Computed values

crystal	space group	system	theory	computed energy band gap [eV]
MoRuSi	F-43m	-	optB88-vdW	0.00
Al2PSb	R3m	+1.6% biaxial strain in the (0001) plane, other dimensions held	DFT (PBEsol)	0.28